{"formula": "the reaction MoI4* + H* → MoI3* + HI* on Si-terminated hexagonal MoSi2(10-11)", "xc": "optB88-vdW//rev-vdW-DF2", "remark": "the same calculation in rev-vdW-DF2 missed its lab check; the surface itself rearranges; the path's real top is probably higher; only an estimate, as no saddle converged; further bonds break past the saddle", "activation energy E_a (reference: reactants adsorbed separately) [eV]": 1.07}
{"formula": "orthorhombic Ni₂Si", "sg": "Pnma", "case": "vacancy-mediated migration of Sc, Ni sublattice, paired with V_Ni, lattice parameters b < a < c", "xc": "PBEsol on r2SCAN geometries", "remark": "the same calculation in r2SCAN missed its lab check", "extrinsic diffusion activation energy (fixed vacancy concentration) [eV]": 1.51}
{"formula": "Rh(MeCp)(chd) adsorbed on Rh(111) precovered with 10.2 H per nm²", "case": "1.57 nm² cell, chd: 1,3-cyclohexadiene", "xc": "rev-vdW-DF2", "remark": "this method missed its lab check on clean surfaces", "surface binding energy of the adsorbate, E_b (negative if bound) [eV]": -1.22, "change in adsorbate binding energy from the clean surface (positive = weakened, negative = strengthened) [eV]": 0.13}
{"formula": "HfF₄(100) with one added HfF₄ unit", "case": "reaction Hf(OCH3)3* + F* + Si(CH3)3(OCH3)(g) → Hf(OCH3)4* + SiF(CH3)3(g) at the added Hf atom (originally bonded to 6 F), cell area 1.52 nm²", "xc": "HSE06-D3(BJ)//r2SCAN+rVV10", "remark": "not checked against measurements", "ligand uptake energy (negative = exothermic) [eV]": 0.08}